formula & symmetry & method & formation energy [eV/atom] & expt. \\
\hline
tetragonal Sc5Bi4Te & #87 & r2SCAN+rVV10 & -0.96 & - \\
tetragonal V3B2 & #127 & DFT (LDA) & -0.77 & formation enthalpy -303.76 kJ/mol (298 K) \\
orthorhombic Ba3As2 & #62 & r2SCAN+rVV10 & -1.34 & - \\
orthorhombic PdCu5Ga2 & #55 & DFT-r2SCAN & -0.19 & - \\